optB88-vdW on rev-vdW-DF2 geometries predicts that an ordered monolayer of the phosphonic acid C18H39O3P (R-PO(OH)2 → RPO3H* + H*, R = octadecyl, H* on a surface anion) on uncovered (0001) surface of the hexagonal phase of La2O3 (surface density 4.99 molecules per nm², 2 in each cell) (remark: not checked against measurements; protons moved, so the layer isn't quite the equation's product; includes a rearrangement of the surface) has a reaction energy per molecule (from the uncoated surface and the gas, negative if favourable) of -4.35 eV.
DD-PBE0 on HSE06 geometries gives a nearest-neighbor Pt_{Si}–Te_{Si} pair in Si-I (charge +1, spin 1/2, about Cs symmetry, nucleus: Si with 4 Si at 2.35 to 2.37 Å, 5.97 Å from the atom with the most spin, mean of 2 alike) a net spin on the atom (in its Voronoi cell) of 0.022 electrons.
PBEsol at r²SCAN's lattice predicts that a vacancy of Al next to interstitial H in θ-Al2O3 (C2/m) (charge -2, Cs symmetry) has a bond length H-O (at the defect, 100-site cell, one k-point) of 0.979 Å and a distance H···O (to the nearest acceptor that the defect's H faces, 100-site cell, one k-point) of 2.151 Å.
r²SCAN+rVV10 gives the band of the rock of CH3 bonded to Si (mixed with the antisymmetric Si-C stretch of CH3 bonded to Si; the 3rd highest in wavenumber of 3 such; 2 modes per cell) at the reacting site after the step SiMe3(NMe2) → SiMe3* + NMe2* on bare Au(111) (1.2 nm² cell) (remark: such values missed their lab check in r2SCAN+rVV10; the real surface's full reconstruction is left out; the product may have lower forms) a harmonic wavenumber (intensity-weighted mean) of 674 cm-1 and a harmonic wavenumber with D in place of H of 516 cm-1.
HSE06 predicts that amorphous indium gallium tin oxide (In:Ga:Sn = 4:1:1 in atomic ratio) with interstitial hydrogen (remark: a learned potential made the glass; probably too shallow; leaves out levels buried in the valence band) has a standard deviation over sites of the filled Kohn-Sham level of H (charge -1) of 0.20 eV.
rev-vdW-DF2 predicts that the reaction BH3* → BH2* + H* on Mo(110) precovered with 2.7 N(CH3)2 per nm² (1.12 nm² cell) (remark: this method missed its lab check on clean surfaces' barriers) has an activation barrier from the adsorbed reactant of 0.29 eV, a reverse activation barrier from the separately adsorbed products of 0.56 eV and an energy of the transition state less that on the clean surface, both relative to the gas of -0.15 eV.
r²SCAN+rVV10 predicts that the reaction O(g) → O(surface) on Ge(100)-(2×1)-Cl with Cl–Ge–Ge–Cl dimers, after uptake of 12.5 O per nm² (periodic surface cell, 1.28 nm² in area) (remark: this method missed its lab check on metals; a rebuilt layer, which a real surface needn't reach) has a mean reaction energy (from zero up to this coverage) of -5.40 eV.
RPBE//r²SCAN+rVV10 predicts that the etch reaction MnCl2(s) + 2 HNMe2(g) → Mn(NMe2)2(g) + 2 HCl(g) of MnCl2 bulk (R-3m) (remark: only r2SCAN+rVV10 has a lab check's verdict) has an overall reaction energy per atom removed of 3.47 eV.
optB88-vdW//rev-vdW-DF2 predicts that the reaction HCO* → CH* + O* on Si-terminated ZrSi2(021) (axes c < a < b) (remark: the same calculation in rev-vdW-DF2 missed its lab check; no saddle was found on the path) has an energy of the proposed path's top above the adsorbed reactant of 0.55 eV.
r²SCAN+rVV10 gives the band of the bend of CH bonded to two C and Ru (the 6th highest in wavenumber of 7 such; 3 modes per cell) at the reacting site after the step RuCp2 → Ru(C5H5)* + C5H5* on clean Ru(0001) (computational cell 1.0 nm² in area) (remark: such values missed their lab check in r2SCAN+rVV10; the product may have lower forms) a harmonic wavenumber (intensity-weighted mean) of 878 cm-1 and a harmonic wavenumber with D in place of H of 699 cm-1.
CCSD(T)//ωB97X-D3(BJ) gives the homogeneous gas-phase protolytic reaction between Ti(NH2)2I2 and NH3 producing Ti(NH2)3I and HI (remark: the same calculation in ωB97M-V missed its lab check on transition metals' reaction enthalpies) a reaction enthalpy at 298 K of 69.5 kJ/mol.
optB88-vdW//rev-vdW-DF2 predicts that the reaction RhCl(CO)* → RhCl* + CO* on Si-terminated MnP-type RhSi(011) (axes b < a < c) precovered with 3.8 Cl per nm² (slab area 1.58 × 10⁻¹⁴ cm² per cell) (remark: the same calculation in rev-vdW-DF2 missed its lab check on clean surfaces' barriers; the barrier may be too high, as the path starts above the reactants' lowest state; the saddle has no imaginary mode on a rigid slab) has an activation barrier from the adsorbed reactant of 1.01 eV and a reverse activation barrier from the separately adsorbed products of 0.69 eV.
RPBE gives a Ge dangling bond (backed by three Ge) near the interface of HfO2 on Ge(001) (0.7 Å into the Ge from interface 2, the lower (001) face of Ge against HfO2, total charge 0, reaction: among the atoms of Ge• + HCl, a step that breaks Ge-Ge, Hf-O and O-H and forms Ge-H and Hf-Cl) (remark: one path at one site in one model; a more direct path may be much lower; the start was held apart, and is no minimum; more than one step, with one saddle converged; not checked against measurements) a forward barrier of 2.00 eV.
(RPA+rSE)@PBEsol//r²SCAN+rVV10 predicts that the reaction O(surface) + 2 HBr(g) → 2 Br(surface) + H2O(g) on initially bare monoclinic HfO2(-111), after replacing 6.9 O per nm² by 2 Br each (1.31 nm² cell) (remark: not checked against measurements; a rebuilt layer, which a real surface needn't reach; rSE may overbind here) has a mean reaction energy (from zero up to this coverage) of -0.59 eV.
r2SCAN gives an O atom (bonded to 3 In and 1 Zn; 3.31 Å from the defect) at an O vacancy (charge 0; the missing O was bonded to 4 In; nearest metals In at 1.7 Å, In at 2.0 Å, In at 2.5 Å, In at 2.9 Å and Zn at 3.7 Å) in amorphous In-Ga-Zn-O (In:Ga:Zn = 10:1:1) (remark: not checked against measurements; a learned potential made the glass; with the core hole its sign may differ) an initial-state O 1s binding-energy shift (relative to its element's mean in the defect-free film) of 0.28 eV and an initial-state O 1s binding-energy shift (relative to the same atom without the defect) of -0.01 eV.
HSE06 on r²SCAN geometries gives a Zn atom (bonded to 4 O; 3.52 Å from the defect) at interstitial H (charge -1; as H on metal; nearest metals Ga at 1.5 Å, Ga at 2.6 Å, Zn at 2.9 Å, Zn at 3.0 Å and Ga at 3.1 Å) in amorphous Ga-Zn-O with Ga:Zn = 1:2 (remark: such values missed their lab check; a learned potential made the glass; usually not the lowest form at this charge; includes a lasting rearrangement of the glass) a quadrupole coupling C_Q of ⁶⁷Zn of 24.2 MHz.
r²SCAN-D4/SMD//B3LYP-D4 predicts that the cleavage of the Si–Br bond in the Si(SiH3)3–Br cluster model of halogen-etched silicon by OH⁻ in aqueous solution (no added explicit waters, c(etchant) = 1 mol dm⁻³, adduct-free direct pathway) (remark: this method missed its lab check; no saddle was found, so a constrained structure stands in for it; with so few waters the separated reactants lie too high, so the etchant seems too reactive) has a Gibbs energy of the transition state relative to the separated reactants (Si-O forms and Si-Br breaks, 25 °C) of 17.3 kJ/mol.
G0W0@ωB97X-D3(BJ)//ωB97X-D3(BJ) predicts that gaseous Ni(CO)4 (name: tetracarbonylnickel) (remark: not checked against measurements) has a binding energy of occupied level 7 (counted from the highest, with levels of like energy grouped) of 19.6 eV and a binding energy of occupied level 8 (counted from the highest, with levels of like energy grouped) of 35.3 eV.
PBEsol gives the band of the Ru-O stretch of OH bonded to Ru (one mode per cell) at the reacting site after the step O-Ru(C5H5)* + H2O → O-Ru(OH)* + CpH (earlier: RuCp2 binds at O-H and loses Cp as CpH) on OH-terminated α-cristobalite SiO2(101) with 4.9 single Si-OH groups per nm² (computational cell 1.6 nm² in area) (remark: the product may have lower forms) a mean length of the stretching bonds of 1.919 Å.
r2SCAN gives an O atom (bonded to 3 Ga; 2.21 Å from the defect) at an O vacancy with one H 3.7 Å away (charge -1; as H on metal; the missing O was bonded to 1 In, 1 Ga and 2 Zn; the metals nearest to the vacant site are Ga at 1.2 Å, Ga at 1.7 Å, Ga at 2.8 Å, Zn at 3.0 Å and In at 3.3 Å) in a-InGaZnO4 cooled at a rate of 3 × 10¹² K/s (remark: such values missed their lab check; a learned potential made the glass; it may ionize in a larger cell; metals trap two of the electrons, and in HSE06 such forms are almost never as stable as charge +1) a quadrupole coupling C_Q of ¹⁷O of 5.78 MHz and a field-gradient asymmetry η of 0.26.
r2SCAN predicts that an O atom (neighbours Ga at 1.78 Å (which has 4 O), Ga at 1.83 Å (4 O), Zn at 2.05 Å (4 O); 2.4 Å from the defect) at interstitial H (charge -1; as H on metal; nearest metals Zn at 1.7 Å, Zn at 1.7 Å, Ga at 2.6 Å, Ga at 3.0 Å and Zn at 3.6 Å) in amorphous In-Ga-Zn oxide (In:Ga:Zn = 1:3:2) (remark: such values missed their lab check; a learned potential made the glass; usually not the lowest form at this charge) has a quadrupole coupling C_Q of ¹⁷O of 4.76 MHz and a field-gradient asymmetry η of 0.82.
HSE06 gives a nearest-neighbor V_{Si}–F_{i} pair in 4H-SiC (lowest formation energy configuration for each q) (remark: the spin is unsure; not checked against measurements) a transition level above the valence band top at a hydrostatic volume change of -1.5% (0/-1) of 1.836 eV, a transition level above the valence band top at a hydrostatic volume change of +1.5% (0/-1) of 1.848 eV, a transition level above the valence band top at -2% biaxial strain in the (001) plane (0/-1) of 1.883 eV, a transition level above the valence band top at +2% biaxial strain in the (001) plane (0/-1) of 1.687 eV, a transition level above the valence band top at -1% strain under uniaxial stress along [100] in the most favourable orientation (0/-1) of 1.753 eV and a transition level above the valence band top at +1% strain under uniaxial stress along [100] in the most favourable orientation (0/-1) of 1.780 eV.
r²SCAN+rVV10 predicts that hexagonal wurtzite Al0.75Sc0.25N with 4.17% anion-site As doping (zero stress, single Al36Sc12N46As2 SQS, homogeneous polarization switching via the nonpolar h-BN-like phase) (remark: this method missed its lab check; real films switch at far lower fields) has an intrinsic coercive field from the path's steepest slope (forward) of 23.4 MV/cm and an intrinsic coercive field from the path's steepest slope (backward) of 20.7 MV/cm.
RPBE//rev-vdW-DF2 predicts that the reaction ScCp3* → Sc(cyclo[CCHCHCHCH])Cp2* + H* on Al/Sc-terminated Al3Sc(111) precovered with 2.5 CH3CH(CH2)CH3 per nm² (slab area 2.03 × 10⁻¹⁴ cm² per cell) (remark: any barrier to entering the layer is left out) has an energy of the transition state relative to the gas-phase reactant of 1.70 eV.
PBEsol on rescaled r²SCAN geometries predicts that an extra C atom in amorphous W4N (in one cell, at the highest saddle of the easiest endless path, with nearby atoms W 1.94, W 1.96, W 2.22, W 2.28, W 2.30 Å away, without zero-point energy) (remark: not checked against measurements; a cell of the glass isn't fully settled; the settled glass's own saddles weren't calculated, which makes the barrier unsure; for H in metallic glasses such barriers are mostly above the measured ones; a learned potential made the glass) has an activation energy of permeation (per atom, from diamond) of 1.84 eV.
ωB97X-D3(BJ) gives an intermediate complex in the gas-phase protolytic reaction between MoOCl3 and N2H4 forming MoO(NH2NH)Cl2 and HCl (doublet, whose only reacting bonds are the old H-N and the new Mo-N, off the path) a Mo-Cl distance (bond that the reaction breaks) of 3.97 Å, a Mo-Cl Mayer bond order (bond that the reaction breaks) of 0.03, a H-N distance (bond that the reaction breaks) of 1.09 Å, a H-N Mayer bond order (bond that the reaction breaks) of 0.75, a Mo-N distance (bond that the reaction forms) of 2.10 Å and a Mo-N Mayer bond order (bond that the reaction forms) of 1.25.
HSE06 gives Na on Mg's site next to Ti on Mg's site in MgO (Fm-3m) (charge -1, spin 1, about C2v symmetry, nucleus: Ti with 6 O at 2.13 to 2.20 Å, part of the defect and with the most spin) (remark: transition-metal guests' couplings missed their lab check; much of the isotropic part may be the PAW potential's error; the orbital term is left out, and may be large) a principal ⁴⁷Ti hyperfine value (smallest in size) of 24.2 MHz, a principal ⁴⁷Ti hyperfine value (middle in size) of 46.7 MHz, a principal ⁴⁷Ti hyperfine value (largest in size) of 46.9 MHz and a core-polarization part of the isotropic ⁴⁷Ti hyperfine coupling of 50.6 MHz.
r²SCAN-D4/SMD//B3LYP-D4 gives the aqueous cleavage of the Sn-O bond of Sn(CH3)(OH)2-OSn(OH)2CH3 (a cluster model of a tin-oxo resist) by HF with H3O⁺ (3 further explicit waters, etchant at 1 mol/L, its parts already together, a path on which the metal first binds the new group) (remark: this method missed its lab check; the metal has fewer neighbors than in many solids, so may react far more easily than its film; the metal may hold too few waters; ωB97M-V's barriers on metals are below measured ones; forms with a further bridge, which can be much lower, were left out) a Gibbs energy barrier at 25 °C (largest rise from the reactants or any minimum reached first) of 31.6 kJ/mol and a log10 of the Eyring rate per bond in s⁻¹ (25 °C, 1 mol/L of preassociated etchant) of 7.3.
HSE06 gives Pd_{i} in ordered inverse spinel SnZn2O4 (P4122, No. 91) (remark: a lower state may be missing; less sure for a partly filled d or f shell; the host's gap may be too narrow; this method missed its lab check) a transition level above valence band (+1/0) of 2.56 eV and a transition level below conduction band (+1/0) of 0.75 eV.
binary-encounter-Bethe (BEB) theory on G0W0 levels//ωB97X-D3(BJ) gives gaseous Al(tBu)Cl2 (name: (tert-butyl)dichloroaluminium) (remark: not checked against measurements) an electron energy at the peak of the ionization cross section of 69 eV.
HSE06 predicts that a nearest-neighbor V_{Zn}–V_{Zn} pair in zinc-blende ZnTe (lowest formation energy configuration for each q) (remark: the pair may not be bound; not checked against measurements) has a change in formation energy at a hydrostatic volume change of -1.5% (charge -4, Fermi level at the valence band top) of -134 meV, a change in formation energy at a hydrostatic volume change of +1.5% (charge -4, Fermi level at the valence band top) of 103 meV, a change in formation energy at -2% biaxial strain in the (001) plane in the most favourable orientation (charge -4, Fermi level at the valence band top) of -448 meV, a change in formation energy at +2% biaxial strain in the (001) plane in the most favourable orientation (charge -4, Fermi level at the valence band top) of -303 meV, a change in formation energy at -1% strain under uniaxial stress along [110] in the most favourable orientation (charge -4, Fermi level at the valence band top) of -243 meV and a change in formation energy at +1% strain under uniaxial stress along [110] in the most favourable orientation (charge -4, Fermi level at the valence band top) of -70 meV.
r2SCAN predicts that an O atom (bonded to 1 In and 2 Ga; 2.79 Å from the defect) at an O vacancy (charge +2; the missing O was bonded to 1 In and 2 Ga; nearest metals Ga at 1.8 Å, In at 2.1 Å, Ga at 2.6 Å, Ga at 3.2 Å and In at 3.3 Å) in amorphous In-Ga-O with In:Ga = 1:2 (remark: such values missed their lab check; a learned potential made the glass; includes a lasting rearrangement of the glass) has a quadrupole coupling C_Q of ¹⁷O of 5.48 MHz and a field-gradient asymmetry η of 0.67.